First-principles data

optB88-vdW//rev-vdW-DF2 gives AlI₃* on acac-precovered NiAl(110) (mixed Al–Ni termination, 2.4 acac ligands/nm²) (1.64 nm² cell, acac: acetylacetonate) (remark: the same calculation in rev-vdW-DF2 missed its lab check on clean surfaces; it may split as it lands) an adsorption energy (negative values indicate binding) of -1.60 eV.

optB88-vdW//rev-vdW-DF2 predicts that O₃(ad) on a Ru(101̄5) slab preloaded with 1.8 C5H4Et groups per nm² (1.69 nm² cell) (remark: the same calculation in rev-vdW-DF2 missed its lab check on clean surfaces; includes a transfer of charge that depends on the cell, and is probably overstated; an adsorbed state may be short-lived; only a state on top of the layer, and a chemisorbed one may have been missed; it may split as it lands) has an adsorption energy (negative values indicate binding) of -1.16 eV.